{"formula": "Co₂TaTe₂", "sg": "Pnma", "xc": "r2SCAN+rVV10", "formation energy ΔEcp relative to the most competing phases [meV atom⁻¹]": 58, "total DOS at the Fermi energy [per eV per atom]": 0.42}
{"formula": "Pr3Nd2Pt2Bi", "sg": "I-42m", "xc": "DFT-r2SCAN", "bulk modulus K [GPa]": 58}
{"formula": "B4As3P", "sg": "I-42m", "xc": "DFT-HSE06", "volume per atom [Å³/atom]": 13.0}
{"formula": "orthorhombic perovskite ScAlO₃", "case": "Ni in an interstitial position", "xc": "the study of a defect (r2SCAN, against HSE06's band edges)", "defect formation energy at mid-gap under the most favorable growth conditions [eV]": 5.57, "formation energy of interstitial Ni at mid-gap, referenced to elemental Ni [eV]": 5.57}
{"formula": "Bi₆Cu₂ThO₈Br₈", "sg": "I4/mmm", "xc": "HSE06+D3", "calculated energy band gap [eV]": 1.69}
{"formula": "Zr₄Mn₃Fe₃Co₂", "sg": "R3̄m", "xc": "DFT-r2SCAN", "largest atomic magnetic moment [μB]": 2.94, "magnetisation μ0M [T]": 0.93, "unsigned degree of spin polarisation at EF [%]": 0.00, "lowest energy among non-FM spin configurations, referenced to FM [meV per magnetic atom]": 24}
{"formula": "Ti₂BC", "sg": "C2/m", "case": "(403̄) surface", "xc": "PET-MAD, on structures that it relaxed and DFT didn't", "remark": "on (40−3), next to Ti", "dissociative adsorption energy of H₂O with fragments on neighboring sites, relaxed and evaluated with a machine-learned potential [eV]": -2.98}
{"formula": "rock-salt MgS", "sg": "Fm-3m", "xc": "DFT-HSE06", "calculated lowest direct bandgap [eV]": 4.93}